DFT results

r2SCAN on r2SCAN+rVV10 geometries gives one Cl2 molecule in C96H54 model of a-C:H at 36 at% H (remark: not checked against measurements; the glass is a bond-switching model; for the intact gas, which may also react with the glass) a solution energy at the lowest site (from the free gas, negative if bound, median over 5 cells) of 2.14 eV.
PBE0-D3(BJ) on r2SCAN+rVV10 geometries predicts that one Cl2 molecule in non-crystalline SiOCN with 11 atom % H (represented by Si40O40N18C10H14) (remark: not checked against measurements; the glass is a bond-switching model; for the intact gas, which may also react with the glass) has a solution energy at the lowest site (from the free gas, negative if bound, median over 5 cells) of -0.58 eV.
PBE0-D3(BJ) on r2SCAN+rVV10 geometries gives one He atom in AlN with an amorphous structure (remark: not checked against measurements; a learned potential made the glass) a solution energy at the lowest site (from the free gas, negative if bound, median over 5 cells) of 0.50 eV.
rev-vdW-DF2 on r2SCAN+rVV10 geometries predicts that one triplet O2 molecule in HfSiO4 with an amorphous structure (remark: not checked against measurements; a learned potential made the glass; the search can miss sites where the gas takes an electron or reacts) has a solution energy at the lowest site (from the free gas, negative if bound, median over 5 cells) of -0.26 eV.
PBE0-D3(BJ) on r2SCAN+rVV10 geometries gives one N2 molecule in BPSG (Si28B6P4O75 model, Si:B:P = 14:3:2) (remark: not checked against measurements; the glass is a bond-switching model) a solution energy at the lowest site (from the free gas, negative if bound, median over 5 cells) of -0.21 eV.
r2SCAN on r2SCAN+rVV10 geometries predicts that one H2O molecule in non-crystalline SiBCN with 8 atom % H (represented by Si28B24N54C8H10) (remark: not checked against measurements; the glass is a bond-switching model; for the intact gas, which may also react with the glass) has a solution energy at the lowest site (from the free gas, negative if bound, median over 5 cells) of -0.72 eV.
r2SCAN+rVV10 gives one HF molecule in organosilicate glass (SiCOH) with one methyl group to three Si (modelled as Si30C10O55H30) (remark: not checked against measurements; the glass is a bond-switching model) a solution energy at the lowest site (from the free gas, negative if bound, median over 5 cells) of -0.55 eV and a solution energy at the lowest site with zero-point energy (from the free gas, negative if bound, median over 5 cells) of -0.48 eV.
rev-vdW-DF2 on r2SCAN+rVV10 geometries gives one CH4 molecule in a-SiCN:H (39 at.% H, Si36N22C28H54) (remark: not checked against measurements; the glass is a bond-switching model) a solution energy at the lowest site (from the free gas, negative if bound, median over 5 cells) of -0.28 eV.
rev-vdW-DF2 on r2SCAN+rVV10 geometries gives one Xe atom in methyl-terminated OSG (SiCOH) with Me/Si = 1.0 (Si22C22O33H66 cell) (remark: not checked against measurements; the glass is a bond-switching model) a solution energy at the lowest site (from the free gas, negative if bound, median over 5 cells) of -0.10 eV.
r2SCAN on r2SCAN+rVV10 geometries predicts that one Ne atom in Si4O5N2 with an amorphous structure (remark: not checked against measurements; a learned potential made the glass) has a solution energy at the lowest site (from the free gas, negative if bound, median over 5 cells) of -0.05 eV.
r2SCAN on r2SCAN+rVV10 geometries predicts that one He atom in amorphous Si36F8O68 representing fluorosilicate glass (SiOF) with 7 at.% F (remark: not checked against measurements; the glass is a bond-switching model) has a solution energy at the lowest site (from the free gas, negative if bound, median over 5 cells) of -0.01 eV.
r2SCAN+rVV10 gives one N2 molecule in H-free amorphous silicon oxycarbide with 9 at.% C (Si42C10O64 model) (remark: not checked against measurements; the glass is a bond-switching model; for the intact gas, which may also react with the glass) a solution energy at the lowest site (from the free gas, negative if bound, median over 5 cells) of -0.29 eV and a solution energy at the lowest site with zero-point energy (from the free gas, negative if bound, median over 5 cells) of -0.27 eV.
PBE0-D3(BJ) on r2SCAN+rVV10 geometries gives one CO molecule in densified non-crystalline SiO2 (remark: not checked against measurements; the glass is a bond-switching model) a solution energy at the lowest site (from the free gas, negative if bound, median over 5 cells) of -0.04 eV.
r2SCAN on r2SCAN+rVV10 geometries predicts that one N2 molecule in amorphous Ta2O5 (remark: not checked against measurements; a learned potential made the glass) has a solution energy at the lowest site (from the free gas, negative if bound, median over 5 cells) of 0.47 eV.
r2SCAN on r2SCAN+rVV10 geometries gives one He atom in Si3N4 with an amorphous structure (remark: not checked against measurements; a learned potential made the glass) a solution energy at the lowest site (from the free gas, negative if bound, median over 5 cells) of 0.17 eV.
PBE0-D3(BJ) on r2SCAN+rVV10 geometries predicts that one triplet O2 molecule in OSG network (SiCOH) of composition Si27C18O45H54 with 1.5 silicon atoms per CH3 group (remark: not checked against measurements; the glass is a bond-switching model; the search can miss sites where the gas takes an electron or reacts) has a solution energy at the lowest site (from the free gas, negative if bound, median over 5 cells) of -0.18 eV.
r2SCAN+rVV10 predicts that one He atom in amorphous ZrSiO4 (remark: not checked against measurements; a learned potential made the glass) has a solution energy at the lowest site (from the free gas, negative if bound, median over 5 cells) of 0.00 eV and a solution energy at the lowest site with zero-point energy (from the free gas, negative if bound, median over 5 cells) of 0.03 eV.
PBE0-D3(BJ) on r2SCAN+rVV10 geometries predicts that one He atom in amorphous InGaZnO4 (remark: not checked against measurements; a learned potential made the glass) has a solution energy at the lowest site (from the free gas, negative if bound, median over 5 cells) of 0.32 eV.
r2SCAN on r2SCAN+rVV10 geometries gives one He atom in phosphosilicate glass with one P to eight Si (modelled as Si32P4O74) (remark: not checked against measurements; the glass is a bond-switching model) a solution energy at the lowest site (from the free gas, negative if bound, median over 5 cells) of 0.00 eV.
r2SCAN+rVV10 predicts that one Ar atom in Si2N2O with an amorphous structure (remark: not checked against measurements; a learned potential made the glass; in some cells counted from a lower form of the glass) has a solution energy at the lowest site (from the free gas, negative if bound, median over 5 cells) of 0.27 eV and a solution energy at the lowest site with zero-point energy (from the free gas, negative if bound, median over 5 cells) of 0.29 eV.
rev-vdW-DF2 on r2SCAN+rVV10 geometries predicts that one NH3 molecule in organosilicate glass (SiCOH) with 25% of its bridges as Si-CH2-Si (Si32C16O48H32 model) (remark: not checked against measurements; the glass is a bond-switching model) has a solution energy at the lowest site (from the free gas, negative if bound, median over 5 cells) of -0.46 eV.
r2SCAN on r2SCAN+rVV10 geometries gives one Ar atom in Nb2O5 with an amorphous structure (remark: not checked against measurements; a learned potential made the glass) a solution energy at the lowest site (from the free gas, negative if bound, median over 5 cells) of 0.35 eV.
r2SCAN+rVV10 predicts that one N2 molecule in hydrogenated amorphous silicon, with 10% H (modelled as H12Si108) (remark: not checked against measurements; a learned potential made the glass; for the intact gas, which may also react with the glass) has a solution energy at the lowest site (from the free gas, negative if bound, median over 5 cells) of 0.05 eV and a solution energy at the lowest site with zero-point energy (from the free gas, negative if bound, median over 5 cells) of 0.08 eV.
r2SCAN on r2SCAN+rVV10 geometries gives one HCl molecule in hydrogenated amorphous silicon carbide (a-SiC:H, 42 at.% H, Si40C44H60 cell) (remark: not checked against measurements; the glass is a bond-switching model; for the intact gas, which may also react with the glass) a solution energy at the lowest site (from the free gas, negative if bound, median over 5 cells) of 0.13 eV.
rev-vdW-DF2 on r2SCAN+rVV10 geometries predicts that one triplet O2 molecule in Al2SiO5 with an amorphous structure (remark: not checked against measurements; a learned potential made the glass; the search can miss sites where the gas takes an electron or reacts; in some cells counted from a lower form of the glass) has a solution energy at the lowest site (from the free gas, negative if bound, median over 5 cells) of 0.14 eV.